First-principles data

| formula | space group | method | remark | E_f [eV/atom] |
|---|---|---|---|---|
| Ge2SnC2 | Ima2 | TM | doubtful: it includes the strain energy of another functional's geometry | 0.61 |
| CsNa2P | R3m, No. 160 | rSCAN | doubtful: it includes the strain energy of another functional's geometry | -0.36 |
| Ir5Cu | P4/mmm, No. 123 | SevenNet-l3i5 (machine-learned potential) | - | 0.03 |
| CdHgZn2Te4 | Cm | optB86b-vdW | doubtful: it includes the strain energy of another functional's geometry | -0.29 |
| In4PAsSb2 | C2, No. 5 | r²SCAN | - | -0.28 |
| SnZnSe2 | I-42d, No. 122 | GGA-PBEsol | - | -0.36 |
| Ru4Pt3 | Imm2, No. 44 | PET-OMat-S (machine-learned potential) | - | 0.03 |
| Sc3O | P63/mcm | HSE | - | -1.53 |
| Bi2Ga2Se3Te3 | R3m, No. 160 | rev-vdW-DF2 | - | -0.25 |
| C10H24N2O4 | C2/m | rVV10 | - | -0.44 |
| Nb2Mn4GeSi | P4/mmm | DFT-LDA | doubtful: it includes the strain energy of another functional's geometry | -0.22 |
| FePSe4 | C2/m, No. 12 | r2SCAN+rVV10 | - | -0.18 |
| Zn6STe5 | P3m1 | GGA-PBEsol | - | -0.42 |
| W3TaS2Se4Te2 | P3m1 | r2SCAN+D3(BJ) | - | -0.61 |
| Sc5Ni | C2/m, No. 12 | DFT-LDA | - | -0.13 |
| Ta3W3Mo2 | Immm | r2SCAN+rVV10 | doubtful: it includes the strain energy of another functional's geometry | -0.12 |
| Os3Ge | P6_3/mmc, No. 194 | DFT-LDA | - | 0.51 |
| ErAgS2 | I4_1md, No. 109 | GGA-PBEsol | - | -1.27 |
| Sr5V5O14 | P-3m1, No. 164 | PBE+U | - | -2.85 |
| Ag2TaPO6 | C2/m, No. 12 | r²SCAN | - | -2.03 |
| Au2TiF6 | P-31m, No. 162 | GGA-PBEsol | - | -1.93 |
| WAl2 | I4/mmm, No. 139 | RPA@r2SCAN | - | 0.05 |
| Y4SeS2 | R-3m, No. 166 | DFT-LDA | doubtful: it includes the strain energy of another functional's geometry | -1.82 |
| Cs2ReCl6 | Fm-3m | DFT-LDA | doubtful: it includes the strain energy of another functional's geometry | -1.52 |
| Ni3InSn2 | P6/mmm, No. 191 | GGA-PBEsol | - | -0.31 |
| BaZnSb2 | P4/nmm, No. 129 | GGA-PBEsol | - | -0.63 |
| In4Al3N2Sb5 | R3m, No. 160 | PET-OMat-S (machine-learned potential) | - | 0.13 |
| La2Ga2ZnCd | P-3m1, No. 164 | MACE-MPA-0 (machine-learned potential) | - | -0.52 |
| Co2LiSi | Fm-3m, No. 225 | HSE | - | -0.20 |
| CrCo3 | Pm-3m | r²SCAN | - | 0.33 |
| ScZrP2 | R-3m, No. 166 | HSE | doubtful: it includes the strain energy of another functional's geometry | -1.62 |
| CaHgAs | P63/mmc | vdW-DF2 | - | -0.41 |